Crystal & Space group & Case & Functional & Remark & Result \\
\hline
Hg3Se2Te & C222, #21 & - & r²SCAN & - & lowest ω_opt(Γ) (< 0 if imaginary) 12.20 cm⁻¹ \\
MgHgZn3S5 & R3m, #160 & - & PET-MAD-S 1.6 (machine-learned potential) & - & lowest ω_opt(Γ) (< 0 if imaginary) 26.28 cm⁻¹; lattice thermal conductivity at 300 K, averaged over x, y and z 3.049 W/m·K; κ_L perpendicular to c at 300 K 4.025 W/m·K; c-axis κ_lat at 300 K 1.097 W/m·K; κ_l,avg (300 K, no isotope scattering) 3.178 W/m·K \\
CaMgAgAuCd & C222_1, #20 & at the lattice parameters of CaMgAgAuZn & r²SCAN & - & lowest ω_opt(Γ) (< 0 if imaginary) 19.68 cm⁻¹ \\
Mg2PdNi & P4/mmm, #123 & - & vdW-DF2 & doubtful: it relaxed to a cell whose proportions differ from the given one's by over 8% & lowest ω_opt(Γ) (< 0 if imaginary) 82.58 cm⁻¹ \\
ordered Sn0.25Ge0.75S & Pm, #6 & at the lattice parameters of SnGe3Se4 & r²SCAN+rVV10 & - & lowest ω_opt(Γ) (< 0 if imaginary) 36.49 cm⁻¹ \\
Sc2AsPSe8 & P1, #1 & - & PET-MAD-S 1.6+D3(BJ) (machine-learned potential) & - & lowest ω_opt(Γ) (< 0 if imaginary) 42.64 cm⁻¹ \\
Pd2Si3 & P6_3/mmc, #194 & - & PBEsol & - & lowest ω_opt(Γ) (< 0 if imaginary) 24.47 cm⁻¹ \\
Sr2Bi2O7 & Imma & -0.8% uniaxial strain along [001] & HSE06 & - & lowest ω_opt(Γ) (< 0 if imaginary) 56.97 cm⁻¹ \\
Cu6InSn & Fm-3m, #225 & - & PET-OMat-S (machine-learned potential) & - & lowest ω_opt(Γ) (< 0 if imaginary) 71.15 cm⁻¹ \\
ordered Hg0.25Zn0.75O & P-4m2, #115 & - & r²SCAN & - & lowest ω_opt(Γ) (< 0 if imaginary) -30.27 cm⁻¹ \\
Ga4B2As5Sb & P3m1, #156 & - & PET-MAD-S 1.6 (machine-learned potential) & - & lowest ω_opt(Γ) (< 0 if imaginary) 43.85 cm⁻¹ \\
Ba2PdCuAl6 & R-3m, #166 & - & PBEsol & - & lowest ω_opt(Γ) (< 0 if imaginary) 54.60 cm⁻¹ \\
Zr2BiSb & R3m, #160 & uniaxial strain ε = -1.5% along [0001] & PET-MAD-S 1.6 (machine-learned potential) & - & lowest ω_opt(Γ) (< 0 if imaginary) 109.0 cm⁻¹ \\
Sn2AsTe & R-3m, #166 & - & LDA & - & lowest ω_opt(Γ) (< 0 if imaginary) 45.67 cm⁻¹ \\
cristobalite-type PNO & I2_12_12_1, #24 & (010) in-plane biaxial strain of +1% & PBEsol & - & lowest ω_opt(Γ) (< 0 if imaginary) 205.9 cm⁻¹; lattice thermal conductivity at 300 K, averaged over x, y and z 45.35 W/m·K; κ_l,avg (300 K, no isotope scattering) 45.40 W/m·K \\
SrCo2In2 & I4/mmm, #139 & - & SevenNet-0 (machine-learned potential) & - & lowest ω_opt(Γ) (< 0 if imaginary) -84.06 cm⁻¹ \\